First-principles data

Task: estimate the DFT (r2SCAN) result for BaIn2 (space group P6/mmm).
Answer: density of electronic states g(E) within roughly 0.2 eV on either side of the Fermi level 0.580 states/eV per atom, mean carrier speed at the Fermi energy 4.146 10⁵ m/s, Hill-averaged shear modulus GH 21.45 GPa, Young's modulus (Voigt–Reuss–Hill average) 52.73 GPa, second-order elastic constant C11 76.06 GPa and second-order elastic constant C12 23.94 GPa

Task: estimate the AM05 result for Ti2ZnN (space group P63/mmc) (-1% biaxial strain parallel to (0001)).
Answer: volume per atom 13 Å³ per atom